Computed values

Calculations on L21 Ru₂NbAl with r2SCAN meta-GGA yield a ΔEf of -0.75 eV per atom.

With r²SCAN+rVV10, we obtain for Pt₂S₃ in R3̄m a spin polarization of the current (negative for minority spin) of 0.00 %, an rms Fermi velocity of 4.98 10⁵ m/s, a lowest plasma frequency ωp along any direction of 0.64 eV, a resistivity–MFP product of 33.3 10⁻¹⁶ Ω m², a resistivity–mean free path product along the most favorable axis of 22.7 10⁻¹⁶ Ω m² and a worst-axis ρλ product of 500.4 10⁻¹⁶ Ω m².

With r2SCAN meta-GGA, we obtain for CaZn₁₁ in I4₁/amd a K0 of 85 GPa.

Calculations on CuCo₂SiO₅ in C2/m with r²SCAN+U yield a shear modulus of elasticity of 37 GPa and an elastic modulus of 100 GPa.

With vdW-DF-cx, we obtain for Ge₂AsS₂ in C2/m a ΔEf of -0.14 eV per atom.

Calculations on Cu2MgSiTe4 in I-42m with r²SCAN+rVV10 yield a mean atomic volume of 27.4 A^3/atom.

Calculations on CaRu₂IrB₂ in Cmmm with r2SCAN meta-GGA yield a K0 of 221 GPa.

With r2SCAN meta-GGA, we obtain for Zr₈ON₂ in C2/m a K0 of 141 GPa.

With r2SCAN meta-GGA, we obtain for YInS₃ in Pnma a K0 of 78 GPa.

With r²SCAN+rVV10, we obtain for Pd3Ge in I4/mcm a ΔEf of -0.43 eV per atom.

Calculations on TiMo in Cmmm with r2SCAN meta-GGA yield a bandwidth of hyperbolic dispersion of 0.00 eV, a CIELAB chroma of 5, a perceptual lightness L* of 82, a CIE a* of 0.00, a CIELAB b* of 5 and a minimum principal-axis plasma energy ħω_p,min of 6.81 eV.

With r2SCAN meta-GGA, we obtain for Sc4Ni3Al16 in P4/mmm a bandwidth of hyperbolic dispersion of 0.00 eV, a CIELAB chroma of 3, a perceptual lightness L* of 80, a CIE a* of -3, a CIELAB b* of 0.0 and a minimum principal-axis plasma energy ħω_p,min of 2.07 eV.

With r2SCAN meta-GGA, we obtain for Ni7PtSi8 in P-1 a shear modulus of elasticity of 91 GPa and an elastic modulus of 233 GPa.

With ensemble Monte Carlo (on r²SCAN's valleys corrected by HSE06), we obtain for Cu₂MgSiSeS₃ in Cm a transient electron drift velocity averaged over the initial 50 nm at 100 kV/cm and 600 K of 1.04 10⁷ cm/s and an electron vd at 100 kV/cm, 600 K of 0.79 10⁷ cm/s.

Calculations on ordered Hg₀.₈Zn₀.₂Se in R3m with r2SCAN meta-GGA yield a magnetic moment per atom of 0.00 μB/atom.

Calculations on melilite-type Sr₂ZnGe₂OS₆ with r²SCAN+rVV10 yield a ΔEf of -1.46 eV per atom.

Calculations on CaGa₂P₂ in P6₃/mmc with G0W0 from r²SCAN, with spin-orbit coupling where it matters, at 300 K yield a m*_DOS (holes, G0W0) of 0.27 m0.

Calculations on PbAl2S4 in I422 with r2SCAN meta-GGA yield a clamped-ion permittivity ε∞ computed with the r2SCAN functional of 6.18.

Calculations on the (112̄2) surface plane of SrGe₂ in P3̄m1 with r2SCAN meta-GGA yield a surface formation energy of 0.62 J m-2.

With rev-vdW-DF2, we obtain for Cu₃HfTe₄ in P4̄3m a ρ of 6.98 g cm⁻³, a formation energy ΔEcp relative to the most competing phases of 41 meV per atom and a total DOS at the Fermi energy of 0.72 per eV per atom.

Calculations on the (20-1) surface of YWN2 in P-1 with r2SCAN meta-GGA (remark: perhaps lowered by a distortion) yield a surface formation energy of 1.27 J m-2.

With rev-vdW-DF2, we obtain for HfAs₂ in Pnma a ΔEf of -0.78 eV per atom.

Calculations on Zn₂GeSe₄ in I4̄2m with Boltzmann equation in r²SCAN+rVV10 yield a relative coherence contribution to the lattice thermal conductivity at room temperature (BTE, r2SCAN) of 1.08 %, a ratio of maximum to minimum directional lattice thermal conductivity at room temperature from the Boltzmann transport equation with the r2SCAN functional of 1.61, a lattice thermal conductivity along the least conductive direction at room temperature (BTE, r2SCAN) of 5.74 W/mK, a mean fractional phonon linewidth at room temperature from r²SCAN Boltzmann transport calculations of 0.94 % and a r²SCAN+rVV10 κl,avg at room temperature of 6.9 W/mK.

Calculations on Y6CoBi2 in P-62m with r2SCAN meta-GGA yield a bandwidth of hyperbolic dispersion of 0.00 eV, a CIELAB chroma of 3, a perceptual lightness L* of 70, a CIE a* of 3, a CIELAB b* of 0.0 and a minimum principal-axis plasma energy ħω_p,min of 1.36 eV.